First-principles data

According to r2SCAN+rVV10, BaMg2P2 (P-3m1) has a dimensionless Fröhlich parameter α (electrons) of 0.97, a Fröhlich polaron binding energy for electrons of 34.6 meV, a hole Fröhlich coupling constant α of 1.09, a large hole polaron binding energy of 39.1 meV, a mean LO-phonon energy ELO of 35 meV and a static dielectric constant used in the polaron calculation of 14.0.
At the r²SCAN level, Ba2LuSbO6 (Fm-3m) shows a dimensionless Fröhlich parameter α (electrons) of 1.93, a Fröhlich polaron binding energy for electrons of 112.4 meV, a hole Fröhlich coupling constant α of 5.06, a large hole polaron binding energy of 308.9 meV, an ε∞ (polaron model input) of 4.03 and a static dielectric constant used in the polaron calculation of 20.3.